Calculated properties

Compound; Symmetry; System; Theory; Result
stishovite (SiO2); P42/mnm; (101) surface, 9.0 Å film; hybrid DFT (HSE06); "average nearest-neighbor distance ⟨dNN⟩ 1.673 Å; slab thickness between the outermost nuclei 8.394 Å; smallest interatomic separation 1.616 Å"
orthorhombic Cs2 Pd3 S4; Fmmm, No. 69; (110)-oriented surface, 8.1 Å thick; DFT (r2SCAN); "average nearest-neighbor distance ⟨dNN⟩ 2.579 Å; smallest interatomic separation 2.283 Å"